Ba4CuZn [P4/mmm]
functional: DFT-HSE06
density of states within about 0.2 eV of the Fermi level: 0.983 states/eV per atom